Simulation summary

1. bare (111) face of copper, MoO2Cl2 adsorbed on a full inhibitor layer of acetylacetone (enol) (bound by Hacac → C5H7O2* + ½ H2; 2.7 per nm²), lateral cell area: 1.48 nm²: transition-state theory on r²SCAN+rVV10 (remark: not checked against measurements; the adsorbed precursor is ionized, so this holds only at about one per cell; with estimated vibrations) kB T² d ln k_des/dT for molecular desorption at 400 °C 0.59 eV, log10 of the prefactor of molecular desorption in s⁻¹ at 400 °C 16.4, log10[k_des,mol (s⁻¹)] at 250 °C 10.8, log10[k_des,mol (s⁻¹)] at 400 °C 12.0, log10[k_des,mol (s⁻¹)] at 550 °C 12.8
2. chlorinated m-HfO2(-111) (2.3 terminal Cl/nm², 6.9 bridging Cl/nm²), butanethiol adsorbed, lateral cell area: 1.31 nm²: transition-state theory on ωB97M-V//r²SCAN+rVV10 (remark: not checked against measurements; includes the strain of a crowded layer) kB T² d ln k_des/dT for molecular desorption at 250 °C 0.49 eV, log10[k_des,mol (s⁻¹)] at 150 °C 11.1, log10[k_des,mol (s⁻¹)] at 250 °C 12.2, log10[k_des,mol (s⁻¹)] at 350 °C 12.9
3. amorphous SiO2 with 4.1 OH per nm², tetrakis(dimethylamido)hafnium adsorbed on a full inhibitor layer of benzotriazole (bound by benzotriazole + OH* → C6H4N3* + H2O; 2.1 per nm²), less one molecule per cell,, 1.45 nm² cell: transition-state theory on optB88-vdW//r²SCAN+rVV10 (remark: not checked against measurements; one patch of a glass that a learned potential made; the reference layer relaxed to a lower form; the slab has a lower form; with estimated vibrations) kB T² d ln k_des/dT for molecular desorption at 250 °C 1.09 eV, log10[k_des,mol (s⁻¹)] at 150 °C 7.8, log10[k_des,mol (s⁻¹)] at 250 °C 10.3, log10[k_des,mol (s⁻¹)] at 350 °C 12.0
4. a-Al2O3 with a surface OH coverage of 7.2 per nm², bis(ethylbenzene)molybdenum adsorbed on a full inhibitor layer of ethanol (bound by EtOH + OH* → C2H5O* + H2O; 5.4 per nm²), lateral cell area: 1.11 nm²: transition-state theory on optB88-vdW//r²SCAN+rVV10 (remark: not checked against measurements; crowded by its periodic images; one patch of a glass that a learned potential made; the slab has a lower form; with estimated vibrations) kB T² d ln k_des/dT for molecular desorption at 250 °C 0.88 eV, log10[k_des,mol (s⁻¹)] at 150 °C 7.9, log10[k_des,mol (s⁻¹)] at 250 °C 10.0, log10[k_des,mol (s⁻¹)] at 350 °C 11.3
5. amorphous Si3N4 with surface densities of 4.3 NH2 and 4.3 NH per nm², RuO4 adsorbed on a full inhibitor layer of acetylacetone (enol) (bound by Hacac + NH2* → C5H7O2* + NH3; 3.4 per nm²), less one molecule per cell,, lateral cell area: 1.16 nm²: transition-state theory on HSE06-D3(BJ)//r²SCAN+rVV10 (remark: not checked against measurements; one patch of a glass that a learned potential made; the slab has a lower form; with estimated vibrations) kB T² d ln k_des/dT for molecular desorption at 250 °C 0.38 eV, log10[k_des,mol (s⁻¹)] at 150 °C 10.9, log10[k_des,mol (s⁻¹)] at 250 °C 11.8, log10[k_des,mol (s⁻¹)] at 350 °C 12.3
6. bare (110) face of tungsten, MoO2Cl2 adsorbed on a full inhibitor layer of (dimethylamino)trimethylsilane (bound by SiMe3(NMe2) → SiC5H14N* + ½ H2; 2.0 per nm²), lateral cell area: 1.48 nm²: transition-state theory on r²SCAN+rVV10 (remark: not checked against measurements; with estimated vibrations) kB T² d ln k_des/dT for molecular desorption at 400 °C 1.82 eV, log10 of the prefactor of molecular desorption in s⁻¹ at 400 °C 18.0, log10[k_des,mol (s⁻¹)] at 250 °C 0.5, log10[k_des,mol (s⁻¹)] at 400 °C 4.4, log10[k_des,mol (s⁻¹)] at 550 °C 6.9
7. bare (0001) face of ruthenium, tricarbonyl(trimethylenemethane)ruthenium adsorbed on a full inhibitor layer of trichloro(propyl)silane (bound by Si(nPr)Cl3 → SiC3H7Cl* + 2 Cl*; 1.3 per nm²), lateral cell area: 1.57 nm²: transition-state theory on rev-vdW-DF2//r²SCAN+rVV10 (remark: not checked against measurements; the inhibitors move aside, over an unknown barrier; with estimated vibrations) kB T² d ln k_des/dT for molecular desorption at 250 °C 1.11 eV, log10[k_des,mol (s⁻¹)] at 150 °C 4.9, log10[k_des,mol (s⁻¹)] at 250 °C 7.5, log10[k_des,mol (s⁻¹)] at 350 °C 9.2
8. bare TiN(100), (1-ethyl-1,4-cyclohexadiene)(ethylbenzene)ruthenium adsorbed on a full inhibitor layer of acetic acid (bound by AcOH → C2H3O2* + ½ H2; 5.6 per nm²), less one molecule per cell,, 1.78 nm² cell: transition-state theory on r²SCAN+rVV10 (remark: not checked against measurements; with estimated vibrations) kB T² d ln k_des/dT for molecular desorption at 250 °C 1.04 eV, log10 of the prefactor of molecular desorption in s⁻¹ at 250 °C 19.1, log10[k_des,mol (s⁻¹)] at 150 °C 6.7, log10[k_des,mol (s⁻¹)] at 250 °C 9.1, log10[k_des,mol (s⁻¹)] at 350 °C 10.7
9. bare (110) face of molybdenum, methanethiol adsorbed, lateral cell area: 1.12 nm²: transition-state theory on optB88-vdW//r²SCAN+rVV10 (remark: not checked against measurements) kB T² d ln k_des/dT for molecular desorption at 250 °C 1.47 eV, log10[k_des,mol (s⁻¹)] at 150 °C -0.4, log10[k_des,mol (s⁻¹)] at 250 °C 3.0, log10[k_des,mol (s⁻¹)] at 350 °C 5.2, log10[k_des,mol (s⁻¹)] at 450 °C 6.9
10. hydroxylated monoclinic ZrO2(-111) facet bearing 4.5 bridging OH groups per square nanometer, HfCl4 adsorbed on a full inhibitor layer of butanethiol (bound by BuSH + OH* → C4H9S* + H2O; 3.0 per nm²), less one molecule per cell,, lateral cell area: 1.33 nm²: transition-state theory on r²SCAN+rVV10 (remark: not checked against measurements; with estimated vibrations) kB T² d ln k_des/dT for molecular desorption at 250 °C 2.66 eV, log10 of the prefactor of molecular desorption in s⁻¹ at 250 °C 17.3, log10[k_des,mol (s⁻¹)] at 150 °C -14.4, log10[k_des,mol (s⁻¹)] at 250 °C -8.3, log10[k_des,mol (s⁻¹)] at 350 °C -4.2
11. amorphous Ta2O5 with 4.7 OH per nm², carrying the product of Mo(CO)6 → Mo(CO)5* + CO, H2 adsorbed, 1.27 nm² cell: transition-state theory on r²SCAN+rVV10 (remark: not checked against measurements; one patch of a glass that a learned potential made; the slab has a lower form) kB T² d ln k_des/dT for molecular desorption at 250 °C 0.03 eV, log10 of the prefactor of molecular desorption in s⁻¹ at 250 °C 12.7, log10[k_des,mol (s⁻¹)] at 150 °C 12.3, log10[k_des,mol (s⁻¹)] at 250 °C 12.4, log10[k_des,mol (s⁻¹)] at 350 °C 12.4, log10[k_des,mol (s⁻¹)] at 450 °C 12.4